DFT results

| crystal | symmetry | observed | theory | remark | heat of formation [eV/atom] |
|---|---|---|---|---|---|
| Ga4AlN3As2 | Cm | - | PET-OMAD-S (machine-learned potential) | - | -0.40 |
| SnBi₂Cu₂O₄SeS | Cmcm, No. 63 | - | r²SCAN | - | -0.97 |
| Nb₃B₂ | P4/mbm, No. 127 | - | PET-MAD-S 1.6 (machine-learned potential) | - | -0.73 |
| W2Ti2STe7 | P3m1 | - | MACE-MPA-0 (machine-learned potential) | doubtful: it includes the strain energy of another functional's geometry | -0.40 |
| GaMnInBr₆ | P312, No. 149 | - | MS2 | - | -0.85 |
| Cu₃Mo₄YO₁₂ | Im3̄, No. 204 | - | PBEsol | - | -1.73 |
| SnGeSi₆ | P1, No. 1 | - | LDA | doubtful: it includes the strain energy of another functional's geometry | 0.06 |
| AlGa₄In₃Sb₈ | Pm, No. 6 | - | PBEsol | - | -0.07 |
| Ca₃Sr₂BaO₆ | C2, No. 5 | - | PBEsol | - | -2.69 |
| Ca3CoC4 | C2/m | - | optB86b-vdW | doubtful: it includes the strain energy of another functional's geometry | -0.19 |
| alpha-MoB2 | P6/mmm | formation enthalpy -96.2 kJ/mol (hexagonal, 298 K) | PET-OMat-S (machine-learned potential) | - | -0.30 |
| NiCaSi₂ | P6₃/mmc, No. 194 | - | TM | - | -0.62 |